Relaxed structures from a DFT study of the reaction Si2H6* → 2 SiH3* on Mo(321) precovered with 3.6 N(CH3)2 per nm²

They can include metastable forms and reference structures, such as a clean host or a free molecule. Learned potentials proposed many of the starting structures, and made any amorphous part.

A slab (C8H24Mo66N4), relaxed in rev-vdW-DF2 with the first 30 atoms held:
102
Lattice="9.9571 0 0 -1.9914 11.1768 0 0 0 25" pbc="T T F"
Mo 0 0 6
Mo 7.966 1.863 6
Mo 5.974 3.726 6
Mo 3.983 5.588 6
Mo 1.991 7.451 6
Mo 0 9.314 6
Mo 2.987 0.532 6.841
Mo 0.996 2.395 6.841
Mo 8.961 4.258 6.841
Mo 6.97 6.121 6.841
Mo 4.978 7.983 6.841
Mo 2.987 9.846 6.841
Mo 5.974 1.065 7.683
Mo 3.983 2.927 7.683
Mo 1.991 4.79 7.683
Mo 0 6.653 7.683
Mo 7.966 8.516 7.683
Mo 5.974 10.379 7.683
Mo 8.961 1.597 8.525
Mo 6.97 3.46 8.525
Mo 4.978 5.322 8.525
Mo 2.987 7.185 8.525
Mo 0.996 9.048 8.525
Mo -0.996 10.911 8.525
Mo 3.983 0.266 9.366
Mo 1.991 2.129 9.366
Mo 0 3.992 9.366
Mo 7.966 5.854 9.366
Mo 5.974 7.717 9.366
Mo 3.983 9.58 9.366
Mo 6.998 0.795 10.209
Mo 5.009 2.656 10.213
Mo 3 4.517 10.209
Mo 1.006 6.39 10.212
Mo -0.983 8.245 10.222
Mo 6.98 10.118 10.236
Mo 6.006 5.029 11.035
Mo 0.035 10.615 11.05
Mo 0.032 1.325 11.08
Mo 8.014 3.173 11.076
Mo 4.016 6.899 11.053
Mo 2.019 8.749 11.059
Mo 3.017 1.85 11.881
Mo 1.025 3.745 11.909
Mo 8.957 5.595 11.881
Mo 6.98 7.42 11.926
Mo 4.992 9.325 11.858
Mo 3.036 11.155 11.887
Mo 5.973 2.376 12.716
Mo 1.985 6.102 12.748
Mo 3.988 4.243 12.753
Mo -0.024 7.944 12.797
Mo 7.983 9.785 12.76
Mo 8.018 0.541 12.869
Mo 1.05 1.085 13.429
Mo 4.95 6.727 13.426
Mo 0.989 10.385 13.449
Mo 7.007 4.766 13.532
Mo 2.961 8.549 13.481
Mo 8.977 2.989 13.573
Mo 3.934 1.592 14.206
Mo 3.967 10.801 14.245
Mo 2.083 3.468 14.294
Mo 0.065 5.306 14.332
Mo 5.966 9.045 14.336
Mo 7.795 7.071 14.388
N 8.385 1.461 14.996
H 0.366 0.494 15.351
H 6.495 2.345 15.428
N 6.934 5.4 15.627
H 4.883 6.048 15.626
H -0.742 9.278 15.707
C 9.327 0.702 15.813
H 2.582 6.409 15.773
C 7.22 1.641 15.862
N 1.413 4.647 15.976
N 7.257 8.504 15.993
H 6.915 10.879 16.038
H 6.712 0.645 16.083
H 5.149 4.386 16.198
H 8.811 4.63 16.228
C 5.584 5.404 16.201
C -1.417 8.988 16.526
C 2.169 5.767 16.564
H 0.382 2.945 16.7
C 7.838 4.914 16.666
H 9.534 1.214 16.773
H 5.329 8.038 16.776
H 7.513 1.993 16.872
C 0.985 3.776 17.082
H -0.922 8.197 17.124
C 6.339 8.309 17.125
H 7.445 4.011 17.172
H 2.995 5.386 17.195
H 5.575 5.784 17.24
H 1.512 6.383 17.21
H -1.566 9.857 17.198
H 8.012 5.682 17.448
H 1.864 3.362 17.61
H 6.256 9.246 17.71
H 0.383 4.333 17.827
H 6.693 7.518 17.813
